compound, symmetry, functional, remark, formation enthalpy [eV/atom]
ZrPtGe, P-62m, DFT-PBEsol, -, -1.01
RbTlTe, R3m, revTPSS, doubtful: it includes the strain energy of another functional's geometry, -0.62